r²SCAN gives SnIn3O6 (space group No. 148) a Fermi-level density of states of 0.087 per eV per atom. r²SCAN predicts that Sn2Ni2La3 (space group No. 71) has a Fermi-level density of states of 0.76 per eV per atom. r²SCAN predicts that Au3MgSr3 (space group No. 12) has a Fermi-level density of states of 0.47 per eV per atom. r²SCAN gives NiLu (space group No. 62) a Fermi-level density of states of 0.58 per eV per atom.